Simulation summary

| Compound | Space group | Theory | Remark | Result |
|---|---|---|---|---|
| HfZr₂ | P-62m | r2SCAN+rVV10 | doubtful: it includes the strain energy of another functional's geometry | formation enthalpy 0.0 eV/atom |
| Ga₂S₂Te | I4₁md | LDA | - | volume per atom 24 Å3/atom |